DFT results

At the MEAM (force field) level, FePd8 [I4/mmm] (remark: without LO-TO splitting) shows a highest zone-center phonon of 191 cm-1. According to SevenNet-0 (machine-learned potential), monoclinic Sn6S2SeTe3 [C2/m] (remark: without LO-TO splitting) has a highest zone-center phonon of 144 cm-1. According to DFT-r2SCAN, rhombohedral Zr6Mn7 [R-3m] (remark: without LO-TO splitting) has a highest zone-center phonon of 274 cm-1. At the DFT-PBEsol level, trigonal CsCaInBr6 [P312] (remark: without LO-TO splitting) shows a highest zone-center phonon of 214 cm-1. At the DFT-PBEsol level, hexagonal BaCrS3 [P6_3/mmc] (remark: without LO-TO splitting) shows a highest zone-center phonon of 363 cm-1. At the PET-OMat-S (machine-learned potential) level, tetragonal Y2ZrAs3 [I4/mmm] (remark: without LO-TO splitting) shows a highest zone-center phonon of 217 cm-1. At the PET-MAD-S 1.6 (machine-learned potential) level, monoclinic Y2RhSn [P2_1/m] (remark: without LO-TO splitting) shows a highest zone-center phonon of 175 cm-1. According to DFT-PBEsol, tetragonal Cu2PSe4 [I-42m] (remark: without LO-TO splitting) has a highest zone-center phonon of 379 cm-1. At the DFT-PBEsol level, tetragonal HfTaMn2 [P4/mmm] (remark: without LO-TO splitting) shows a highest zone-center phonon of 277 cm-1. At the DFT-PBEsol level, monoclinic Ti2Ru5Al3 [P2/m] (remark: without LO-TO splitting) shows a highest zone-center phonon of 355 cm-1. At the PET-OMat-S (machine-learned potential) level, hexagonal Mg4IrRhGe2 [P-6m2] (remark: without LO-TO splitting) shows a highest zone-center phonon of 299 cm-1. According to DFT-PBEsol, rhombohedral ordered Hf0.5Ti0.5VN2 [R3m] (remark: without LO-TO splitting) has a highest zone-center phonon of 601 cm-1. At the DFT-PBEsol level, rhombohedral Ti7Cr6 [R-3m] (remark: without LO-TO splitting) shows a highest zone-center phonon of 363 cm-1. At the SevenNet-0 (machine-learned potential) level, monoclinic Mn2Al3Si2 [Cm] (remark: without LO-TO splitting) shows a highest zone-center phonon of 490 cm-1. According to DFT-PBEsol, tetragonal SrFeRhAs2 [I-4m2] (remark: without LO-TO splitting) has a highest zone-center phonon of 289 cm-1. According to DFT-PBEsol, tetragonal MoMn2Ga [P4/mmm] (remark: without LO-TO splitting) has a highest zone-center phonon of 271 cm-1. At the EAM (force field) level, tetragonal Ti2WCu [P4/mmm] (remark: doubtful: it relaxed to a cell whose proportions differ from the given one's by over 8%; without LO-TO splitting) shows a highest zone-center phonon of 255 cm-1. At the DFT-PBEsol level, tetragonal VRh2Ga [P4/mmm] (remark: without LO-TO splitting) shows a highest zone-center phonon of 298 cm-1. According to DFT-PBEsol, tetragonal CoPt2Cu [P4/mmm] (remark: without LO-TO splitting) has a highest zone-center phonon of 259 cm-1. At the DFT-PBEsol level, rhombohedral Ir3Co4 [R3m] (remark: without LO-TO splitting) shows a highest zone-center phonon of 286 cm-1. At the PET-MAD-S 1.6 (machine-learned potential) level, Hf2ZnC [R-3m] (remark: without LO-TO splitting) shows a highest zone-center phonon of 588 cm-1. At the Stillinger-Weber (force field) level, CdHg4Se4Te [I-4m2] (remark: without LO-TO splitting) shows a highest zone-center phonon of 240 cm-1. At the PET-OMat-S (machine-learned potential) level, orthorhombic Mg3PdCu [Cmcm] (remark: without LO-TO splitting) shows a highest zone-center phonon of 273 cm-1. According to DFT-PBEsol, Ti4NO [I41md] (remark: without LO-TO splitting) has a highest zone-center phonon of 625 cm-1. At the DFT-PBEsol level, hexagonal La2CrAl3 [P6_3/mmc] (remark: without LO-TO splitting) shows a highest zone-center phonon of 313 cm-1. At the DFT-PBEsol level, TiW2CrN2 [P4mm] (remark: without LO-TO splitting) shows a highest zone-center phonon of 630 cm-1. At the SevenNet-0 (machine-learned potential) level, tetragonal CaCu8As4 [I4/m] (remark: without LO-TO splitting) shows a highest zone-center phonon of 223 cm-1. According to DFT-PBEsol, tetragonal TaRh2Al [I4/mmm] (remark: without LO-TO splitting) has a highest zone-center phonon of 312 cm-1. At the DFT-PBEsol level, CaIrO4 [P21/c] (remark: without LO-TO splitting) shows a highest zone-center phonon of 754 cm-1. At the DFT-PBEsol level, Ca2AgCu2 [C2/c] (remark: without LO-TO splitting) shows a highest zone-center phonon of 205 cm-1. According to PET-OMat-S (machine-learned potential), hexagonal MoRu2Co [P-6m2] (remark: without LO-TO splitting) has a highest zone-center phonon of 233 cm-1. At the PET-OMat-S (machine-learned potential) level, orthorhombic Hf4RhPd [Cmmm] (remark: without LO-TO splitting) shows a highest zone-center phonon of 173 cm-1.